First-principles data

Compound & Space group & System & Method & Remark & Result \\
\hline
hexagonal Ta$_{2}$AsP & P$\bar{6}$m2 & (11$\bar{2}$0)-oriented surface, film thickness 8.3 Å & DFT-PBEsol & - & mean distance to the nearest neighbour 2.499 Å; distance between the film's outermost nuclei 7.269 Å; shortest distance between two atoms 2.445 Å \\
In & Im-3m & (111) surface, 5.5 Å film & DFT-PBEsol & doubtful & density of states at the Fermi level 0.553 states/eV per atom \\